DFT-r2SCAN run on Ti9Zn2Al (space group P4/mmm) finished: nearest neighbours (Ti–Ti) = 2.82 Å, nearest neighbours (Ti–Zn) = 2.83 Å, nearest neighbours (Ti–Al) = 2.85 Å
r2SCAN+U run on FeInF₆ (space group P-31c, No. 163) finished: mean spins with what they induce (Fe) = 5 μB
DFT-r2SCAN run on Mg₂CrPd₈ (space group C2/m, No. 12) finished: mean Bader basin volume (Mg) = 5.4 Å³, mean Bader basin volume (Cr) = 11.0 Å³, mean Bader basin volume (Pd) = 18.1 Å³
DFT-r2SCAN run on GaVO₄ (space group Pnc2, No. 30) finished: elastic constant (C11) = 384 GPa, elastic constant (C12) = 153 GPa, elastic constant (C13) = 134 GPa, elastic constant (C22) = 311 GPa, elastic constant (C23) = 136 GPa, elastic constant (C33) = 275 GPa
r2SCAN+rVV10 run on C₃H₁₀N₉NaO₅ (space group Pc, No. 7) finished: hole mass (along b) = 3.6 m_e, hole mass (along c) = 14 m_e
DFT-r2SCAN run on Sr₂CdPtO₆ (space group P2₁/c, No. 14) finished: resistivity times mean free path along worst axis = 66.6 ×10⁻¹⁶ Ω m², spin polarisation of current = -100 %
DFT-r2SCAN run on Y5S6 (space group C2/m) finished: formation energy = -2.37 eV/atom
DFT-r2SCAN run on Ru₃Rh₆Pt₂ (space group P-1, No. 2) finished: mean Bader basin volume (Ru) = 13.4 Å³, mean Bader basin volume (Rh) = 13.6 Å³, mean Bader basin volume (Pt) = 15.7 Å³
r2SCAN+rVV10 run on LaAgSe₂ (space group R-3m, No. 166) finished: band centre from the valence band top (filled shells, Se 4p) = -2.15 eV
r2SCAN+rVV10 run on C₂₂H₁₆CuN₁₀O₆ (space group P-1, No. 2) finished: electrons per atom (filled shells, N 2p) = 2.8, band centre from the valence band top (filled shells, N 2p) = -5.68 eV, electrons per atom (filled shells, H 1s) = 0.7, band centre from the valence band top (filled shells, H 1s) = -6.26 eV
DFT-r2SCAN run on BaYPt₂ (space group P4/mmm, No. 123) finished: reflectance (450 nm) = 53 %, reflectance (550 nm) = 49 %, reflectance (633 nm) = 49 %, reflectance (650 nm) = 49 %
DFT-r2SCAN run on La₆Ir₂Pt (space group P-31m, No. 162) finished: width of hyperbolic range = 0.00 eV, mean interband ε2 from 800 to 2500 nm = 35